When CsAuTe [Cmcm] is calculated with MACE-MPA-0 (machine-learned potential) (remark: without LO-TO splitting), the top optical phonon is 200 cm⁻¹.
We ran MACE-MPA-0 (machine-learned potential) on VGaCu2S4 [I-4] (remark: without LO-TO splitting) and found that its top optical phonon is 319 cm⁻¹.
When kotulskite (palladium monotelluride) (+0.75% shear strain between [1-100] and [0001]) is calculated with r²SCAN (remark: without LO-TO splitting), the top optical phonon is 166 cm⁻¹.
When CaO6Br2 [C2/c] is calculated with PBEsol (remark: without LO-TO splitting), the top optical phonon is 798 cm⁻¹.
We ran SevenNet-0 (machine-learned potential) on CaLi2PH [Cmcm] (remark: without LO-TO splitting) and found that its top optical phonon is 1051 cm⁻¹.
When Pt6CrTa [P-6m2] is calculated with PBEsol (remark: without LO-TO splitting), the top optical phonon is 197 cm⁻¹.
When CuHgInTe3 [Cm] is calculated with MACE-MPA-0 (machine-learned potential) (remark: without LO-TO splitting), the top optical phonon is 161 cm⁻¹.
We ran PET-OMAD-S (machine-learned potential) on CuCdHgGaTe4 [I-4] (remark: without LO-TO splitting) and found that its top optical phonon is 189 cm⁻¹.
When BeCdSeTe [R3m] is calculated with PBEsol (remark: without LO-TO splitting), the top optical phonon is 466 cm⁻¹.
We ran PET-MAD-S 1.6 (machine-learned potential) on InCuAl2O4 [P-6m2] (-2.25% uniaxial strain along [11-20], other dimensions held) (remark: without LO-TO splitting) and found that its top optical phonon is 789 cm⁻¹.
We ran MACE-MPA-0 (machine-learned potential) on ordered Ti0.75Hf0.25C [Cmmm] (remark: without LO-TO splitting) and found that its top optical phonon is 731 cm⁻¹.
When In6YLu [P4/mmm] is calculated with PET-OMAD-S (machine-learned potential) (remark: without LO-TO splitting), the top optical phonon is 160 cm⁻¹.